PBE+rVV10L run on CrB-type calcium monosilicide (001) (Cmcm), t_film = 5.8 Å finished: workfunction = 3.56 eV
r²SCAN run on Rh (Fm-3m), (111) surface, 4.4 Å film finished: workfunction = 5.17 eV [measured: work function = 5.2 eV (single crystal, (111) face)]
GGA-PBE run on NaCl-type scandium monophosphide (001), t_film = 15.9 Å finished: workfunction = 4.41 eV
GGA-PBEsol run on molybdenum monocarbide, (10-10) surface slab, around 8 angstroms thick, outermost carbon swapped out for phosphorus finished: workfunction = 5.01 eV
GGA-PBEsol run on NaCl-type lutetium monobismuthide (001), t_film = 15.3 Å finished: workfunction = 4.08 eV
GGA-PBE run on C4AsP3Te2, sheet (remark: doubtful) finished: workfunction = 4.76 eV
GGA-PBEsol run on hexagonal hafnium(III) nitride (10-10) (P6_3/mmc), t_film = 5.4 Å finished: workfunction = 3.87 eV [measured: HfN (Fm-3m): work function = 3.7 eV]
r²SCAN+rVV10+SOC run on Hf2CSi (Pmn21), (100) surface, 8.0 Å film finished: workfunction = 4.12 eV
optB88-vdW run on LiTa2S4 (P-3m1), sheet, 2 layers finished: workfunction = 5.99 eV
vdW-DF2 run on orthorhombic VTiO4 (010) (Cmmm), t_film = 13.2 Å finished: workfunction = 5.83 eV
r²SCAN+SOC run on trigonal WNbCN (11-20) (P3m1), t_film = 8.7 Å finished: workfunction = 4.38 eV
HSEsol run on orthorhombic MoW2Si6 (001) (C222), t_film = 6.6 Å finished: workfunction = 4.49 eV
optB88-vdW run on tetragonal GeAlAsSe (110) (P4/mmm), t_film = 5.5 Å finished: workfunction = 4.47 eV
r²SCAN+SOC run on orthorhombic ReTa (100) (Cmmm), t_film = 7.9 Å finished: workfunction = 4.06 eV
r²SCAN run on monoclinic Ni2GeSi (100) (P2_1), t_film = 13.6 Å finished: workfunction = 4.67 eV
optB88-vdW run on L11 CuNi (11-20) (R-3m), t_film = 6.2 Å finished: workfunction = 4.36 eV
PBE+D3(BJ) run on hexagonal tantalum(IV) telluride (P6_3/mmc), two-dimensional crystal, N = 3 layers finished: workfunction = 5.01 eV
revPBE run on MnP-type NiSi (Pnma), (100) surface, 10.4 Å film finished: workfunction = 4.75 eV [measured: NiSi (Pnma): work function = 4.82 eV]
GGA-PBE run on NiAs-type PbPt (10-10), t_film = 7.5 Å finished: workfunction = 3.96 eV
DFT-LDA run on trigonal InScSe3 (P3m1), two-dimensional crystal, N = 3 layers (remark: doubtful) finished: workfunction = 3.93 eV
GGA-PBEsol run on rhombohedral HgTaS2 (11-20) (R-3m), t_film = 5.0 Å finished: workfunction = 5.17 eV
DFT-LDA run on tetragonal CuAsN2 (110) (I-42d), t_film = 6.4 Å finished: workfunction = 5.40 eV
PBE+D4 run on theta-CuAl2 (101) (I4/mcm), t_film = 3.8 Å finished: workfunction = 4.47 eV
revPBE run on rhombohedral Bi (R-3m), (0001) surface, 7.8 Å film finished: workfunction = 4.07 eV [measured: Bi (R-3m): work function = 4.17 eV (contact potential)]
GGA-PBEsol run on TaZr2HfS8, Sc_Zr (site 1 of 2) in a sheet, 1/4 substitution finished: workfunction = 5.38 eV
r²SCAN run on ThCr2Si2-type Rh2BaAs2 (101), t_film = 7.7 Å finished: workfunction = 3.78 eV
DFT-LDA run on hexagonal tungsten mononitride (10-10) (P6_3mc), t_film = 7.6 Å finished: workfunction = 4.40 eV [measured: WN (phase not stated): work function = 5 eV (capacitor top electrode material)]
GGA-PBE run on orthorhombic NiIrSi2 (110) (Pmm2), t_film = 4.5 Å finished: workfunction = 5.00 eV
GGA-PBEsol run on vanadium oxymonochloride, two-dimensional crystal finished: workfunction = 5.21 eV
GGA-PBE run on FeB-type TiSi (Pnma), (010) surface, 3.6 Å film finished: workfunction = 4.27 eV
GGA-PBEsol run on tetragonal Al2CuIr (110) (P4/mmm), t_film = 8.4 Å finished: workfunction = 4.85 eV
GGA-PBE run on orthorhombic dinickel silicide (010), t_film = 3.7 Å finished: workfunction = 4.61 eV [measured: Ni2Si (Pnma): work function = 4.94 eV]